Compound, Symmetry, System, Method, Density of states within about 0.2 eV of the Fermi level [states/eV per atom]
ScAl2P3(11-20), "P-6m2, No. 187", 7.2 Å thick film, PBE, 0.289